Crystal	Symmetry	Case	Method	Remark	Result
orthorhombic Pd4GeSi	Pmmn	2 GPa	revTPSS	-	theoretical E_g 0.0 eV
tetragonal ZnPd2Ti	P4/mmm	+1% equibiaxial strain in (001)	PBEsol	-	average DOS within approximately ±0.2 eV of the Fermi level 0.856 states/eV per atom; mean Fermi speed 2.921 10⁵ m/s; E_strained − E_unstrained 1.666 meV atom⁻¹; mean in-plane normal stress in the tension-positive convention 2.509 GPa
monoclinic Al3Ga2Sb5	Cm	-4.5% biaxial strain parallel to (001), zero out-of-plane strain	PBEsol+D3	doubtful	m_e* 0.15 mₑ
SiBr4	P21/c	-	rev-vdW-DF2	-	m_e* 0.61 mₑ
Al4AsP3	P-43m	-	LDA	-	atomic volume 21 Å^3/atom
tetragonal Hf2MgCaP4	P4/mmm	-	r2SCAN	-	bulk modulus 103 GPa
SnSb2Te4	-	sheet, +3% biaxial strain in its plane	HSE06@PBE	doubtful: the k-points may have missed a band edge, or a crossing of bands	theoretical E_g 0.7 eV
BaGeO2	-	ultrathin sheet	PBE	-	average nearest-neighbour interatomic distance 2.052 Å; thickness between the outermost atoms 2.904 Å; cell parameter a 5.062 Å; unit-cell parameter b 5.232 Å; ⟨d⟩ from the Ba site to its 3 NNs 2.627 Å
hexagonal Co6NbTa	P-6m2	uniaxial [1-100] strain of +2.4%	PBEsol	-	average transverse strain -0.639 %
Sn2AsI	Pmc21	-0.8% uniaxial strain along [001]	LDA	-	average DOS within approximately ±0.2 eV of the Fermi level 0.220 states/eV per atom
MoTe2	P21/m	+2% biaxial strain in the (001) plane	LDA	-	average DOS within approximately ±0.4 eV of the Fermi level 0.378 states/eV per atom; E_strained − E_unstrained 9.126 meV atom⁻¹; mean in-plane normal stress in the tension-positive convention 2.898 GPa
orthorhombic Cr2GeO4F2	Pnma	-	PBEsol	not the ground state	m_e* 1.36 mₑ